DFT results

When IrRh8RuV2 (space group #12) is calculated with MACE-MPA-0 (machine-learned potential), the volume is 14.0 Å³/atom.
We ran r2SCAN on ClO2SbSr (space group #11) and found that its volume is 21.4 Å³/atom.
When F4MgMn (space group #15) is calculated with PBEsol, the volume is 11.4 Å³/atom.
We ran r2SCAN on CoNb3Ta5 (space group #44) and found that its volume is 17.1 Å³/atom.
When Ag4NiSc5 (space group #123) is calculated with r2SCAN, the volume is 19.0 Å³/atom.
When Ba2BiLi2Sb (space group #187) is calculated with PET-OMat-S (machine-learned potential), the volume is 33.2 Å³/atom.
We ran r2SCAN on AuBa2Ca (space group #160) and found that its volume is 47.9 Å³/atom.
When Ga5PAs2Sb2 (space group I-4m2) is calculated with PBEsol, the volume is 24.4 Å³/atom.